Compound, Symmetry, Theory, Result
orthorhombic Bi4Sn2Tl3, Cccm, r2SCAN+rVV10, formation enthalpy 0.02 eV atom⁻¹
tetragonal La5Sb4S, I4/m, r2SCAN+rVV10, elastic shear modulus 35 GPa; Young's modulus (Y) 89 GPa